Computed values

## beta-TeO2 (Pbca, orthorhombic), Cu_{i} defect
r2SCAN+rVV10 with HSE06 band edges results
remark: further charges may be stable
classical NMP barrier (e⁻ capture, initial charge state +2): 0.15 eV

## wurtzite ZnO (P63mc), Rh on Zn's site
r2SCAN with HSE06 band edges results
classical NMP barrier (e⁻ capture, initial charge state +2): 0.13 eV
vertical emission energy for radiative electron capture by the +2 state: 0.61 eV

## Bi2Mg4O9 (P-3c1), Bi on Mg's site, site 4d at 1/3 2/3 0.02
r2SCAN with HSE06 band edges results
remark: further charges may be stable
classical energy barrier for hole capture by multiphonon emission at charge +2: 0.39 eV
PL peak position for radiative hole capture by the +2 charge state: 1.03 eV

## SrTiO3 (Imma), Ni on Ti's site
r2SCAN with HSE06 band edges results
remark: further charges may be stable; By its imaginary polar vibration the perfect crystal would distort at 0 K, and these numbers are for the undistorted form
classical NMP barrier (e⁻ capture, initial charge state 0): 0.22 eV

## orthorhombic-I HfO2 (Pbca), Nb on Hf's site
r2SCAN with HSE06 band edges results
classical energy barrier for hole capture by multiphonon emission at charge 0: 2.85 eV

## triclinic TaBi3O7 (P-1, triclinic), W_{Ta} defect, at (0, 0, 0.5) on the 1b Wyckoff position
r2SCAN with HSE06 band edges results
remark: further charges may be stable
classical energy barrier for hole capture by multiphonon emission at charge 0: 1.31 eV

## hexagonal Ba3BO3As (P63/mmc, hexagonal), N_{O} defect
r2SCAN with HSE06 band edges results
remark: further charges may be stable
classical NMP barrier (e⁻ capture, initial charge state 0): 0.47 eV

## rutile TiO2 (P42/mnm, tetragonal), H_{O} defect
DD-RSH-CAM results
remark: further charges may be stable
classical energy barrier for hole capture by multiphonon emission at charge 0: 1.10 eV

## Ca2VO4Cl (Pbcm), Cl on O's site, site 8e at 0.46 0.23 0.62
r2SCAN with HSE06 band edges results
remark: further charges may be stable
classical energy barrier for hole capture by multiphonon emission at charge 0: 0.89 eV

## orthorhombic perovskite InBiO3 (Pna21, orthorhombic), Bi_{In} defect
r2SCAN with HSE06 band edges results
remark: further charges may be stable
classical NMP barrier (e⁻ capture, initial charge state +2): 0.61 eV

## trigonal MgGeTeO6 (P-31c, trigonal), Co_{Mg} defect
r2SCAN with HSE06 band edges results
classical NMP barrier (e⁻ capture, initial charge state +1): 1.97 eV

## hexagonal Sr3Ba3Sb2N2 (P63/mmc, hexagonal), O_{Sb} defect, 2a site at (0, 0, 0)
r2SCAN+rVV10 with HSE06 band edges results
remark: further charges may be stable
classical energy barrier for hole capture by multiphonon emission at charge 0: 0.18 eV

## monoclinic Ti3O3N2 (Cm, monoclinic), Mn_{Ti} defect, 2a site at (0.73, 0, 0.89)
r2SCAN with HSE06 band edges results
remark: further charges may be stable
classical NMP barrier (e⁻ capture, initial charge state +1): 0.32 eV